Relaxed structures from a DFT study of the etch step *NH + HBr(g) → Br (held as an anion, near the surface but with no covalent bond to it) + *NH-H (HBr splitting its H-Br bond) on AlN(10-10), with one OH on each top Al and one H on each top N

They can include metastable forms, forms that only their symmetry keeps from distorting, and reference structures, such as a clean host or a free molecule. Many lattices were held, and may come from another functional. Learned potentials proposed many of the starting structures, and made any amorphous part.

A slab (48 Al, 1 Br, 25 H, 48 N and 12 O atoms), relaxed in r2SCAN+rVV10 with the first 66 atoms held:
134
Lattice="10.556 0 0 -4.6852 8.7729 0 0 0 27.5" pbc="T T F"
H 3.759 1.331 6
H 6.495 2.793 6.001
H -1.322 4.256 6
H 1.415 5.717 6.001
H 4.154 7.18 6
H -3.665 8.642 6.001
O 1.744 0.235 6.521
O 4.482 1.697 6.521
O 7.219 3.159 6.521
O -0.599 4.622 6.521
O 2.139 6.083 6.521
O 4.877 7.546 6.521
H 8.129 1.276 7.295
H 0.311 2.738 7.295
H 3.049 4.2 7.295
H 5.787 5.662 7.295
H -2.032 7.125 7.295
H 0.706 8.587 7.295
Al 1.382 0.71 8.15
N 8.305 0.917 8.241
Al 4.12 2.172 8.15
N 0.487 2.38 8.241
Al 6.857 3.634 8.15
N 3.225 3.842 8.241
Al -0.961 5.096 8.15
N 5.963 5.304 8.241
Al 1.777 6.558 8.15
N -1.856 6.766 8.241
Al 4.515 8.021 8.15
N 0.882 8.228 8.241
Al 6.636 0.75 9.088
N 3.014 0.944 9.072
Al -1.182 2.212 9.088
N 5.751 2.406 9.072
Al 1.556 3.675 9.088
N 8.489 3.868 9.072
Al 4.293 5.137 9.088
N 0.671 5.33 9.072
Al -3.525 6.599 9.088
N 3.409 6.792 9.072
Al -0.787 8.061 9.088
N -4.409 8.254 9.072
Al 0 -0.001 10.861
N 6.924 0.212 10.868
Al 2.738 1.462 10.861
N -0.894 1.675 10.868
Al 5.475 2.924 10.861
N 1.844 3.137 10.868
Al -2.343 4.386 10.861
N 4.582 4.599 10.868
Al 0.395 5.848 10.861
N -3.237 6.061 10.868
Al 3.133 7.31 10.861
N -0.499 7.523 10.868
Al 5.278 0.001 11.768
N 1.645 0.212 11.762
Al 8.015 1.463 11.768
N 4.383 1.675 11.762
Al 0.197 2.925 11.768
N 7.121 3.137 11.762
Al 2.935 4.387 11.768
N -0.697 4.599 11.762
Al 5.673 5.849 11.768
N 2.041 6.061 11.762
Al -2.145 7.311 11.768
N 4.778 7.523 11.762
Al 1.763 6.581 13.549
Al 1.367 0.729 13.551
N 8.294 0.944 13.556
Al 4.108 2.196 13.55
N 0.472 2.404 13.555
Al 6.844 3.655 13.554
N 3.213 3.868 13.55
Al -0.975 5.117 13.552
N 5.954 5.331 13.561
N -1.872 6.789 13.561
Al 4.503 8.041 13.551
N 0.871 8.254 13.553
N 3.017 0.94 14.444
Al 1.567 3.657 14.448
N 0.671 5.331 14.449
N 3.408 6.792 14.444
Al -0.774 8.042 14.444
Al 6.647 0.733 14.453
Al 9.382 2.195 14.459
N 5.753 2.405 14.452
N -2.068 3.873 14.456
Al 4.303 5.119 14.45
Al 7.043 6.572 14.472
N -4.405 8.246 14.452
Al 10.537 0.021 16.227
N 6.919 0.206 16.236
Al 2.728 1.491 16.218
N 9.654 1.67 16.242
Al 5.465 2.956 16.234
N 1.847 3.139 16.224
Al -2.341 4.391 16.248
N 4.581 4.605 16.225
Al 0.391 5.859 16.233
Al 3.125 7.327 16.224
N -0.496 7.522 16.232
N -3.226 6.056 16.294
N 1.659 0.192 17.062
N 4.397 1.652 17.069
N 7.133 3.107 17.074
N -0.665 4.565 17.075
N 2.06 6.035 17.073
Al -2.132 7.326 17.119
N 4.788 7.505 17.065
Al 0.605 8.765 17.134
Al 8.019 1.434 17.169
Al 0.22 2.886 17.157
Al 2.95 4.358 17.157
Al 5.658 5.825 17.189
H 1.451 0.574 17.999
H 4.186 2.01 18.012
H 1.881 6.348 18.033
H 4.597 7.833 18.022
H 7.018 3.41 18.052
H -0.867 4.745 18.074
O 0.466 2.229 18.731
O 8.085 0.813 18.782
O 3.156 3.786 18.774
O 5.653 5.357 18.835
O 0.661 8.15 18.777
O -1.681 7.096 18.862
H -0.76 7.468 19.08
H 3.872 4.221 19.261
H 8.591 1.304 19.44
H 1.005 2.701 19.374
H 6.404 5.166 19.42
H -1.849 6.229 19.401
H 1.303 8.531 19.389
Br -2.085 4.41 20.155
